K2CaGe2S4 (C2/m, #12)
functional: DFT-PBEsol
remark: doubtful
ε(0): 22.2

alpha-Zn2V2O7, -1% strain applied along the [001] axis
functional: hybrid DFT (HSE06)
calculated direct band gap: 4.357 eV
energy relative to the unstrained structure: 0.529 meV atom⁻¹
stress along the uniaxial loading direction (positive for tension): -1.247 GPa

HfZrS3Se (Pm, #6)
functional: r2SCAN+D3(BJ)
lowest optical-branch frequency at the BZ center (negative for an imaginary mode): 65.02 cm^-1

Al2NP (R3m), -4.5% biaxial strain in the (0001) plane
functional: PET-OMat-S (machine-learned potential)
energy relative to the unstrained structure: 42.10 meV atom⁻¹
average of the two in-plane principal stresses (tension taken as positive): -10.69 GPa